Calculations on MoSeTe [P63mc] with PBE0@PBE yield a theoretical VBM–CBM gap of 1.7 eV. With PBE, we obtain for an InN2Y(11-20) slab [R-3m] (thickness t = 6.9 Å) an average nearest-neighbour interatomic distance of 2.220 Å, a film thickness measured between the outermost atomic centers of 5.158 Å and a smallest interatomic separation of 2.180 Å. Calculations on neutral V(Si) (site 2 of 2) in GeO8Si2Sn [Cmm2] (pure-element reservoirs, 24-atom supercell) with r2SCAN yield an E_f of 14.6 eV. Calculations on a BaGeMn(1 0 0) slab [P4/nmm] (thickness t = 3.9 Å) with LDA (remark: doubtful: this method may have relaxed the cell to another structure than the given one) yield an average nearest-neighbour interatomic distance of 2.576 Å, a film thickness measured between the outermost atomic centers of 2.921 Å and a smallest interatomic separation of 2.334 Å.